CsCl-type RuSi(110), Ru/Si termination, with F in a subsurface interstitial site, 1.4 × 10¹⁴ F atoms/cm², most stable position down to a depth of 2.15 Å | rev-vdW-DF2 (remark: a host atom moved far off its site; metastable, as a structure with a displaced host atom lies lower) | maximal displacement magnitude among host atoms 1.26 Å | host-lattice distortion energy E_dist 3.55 eV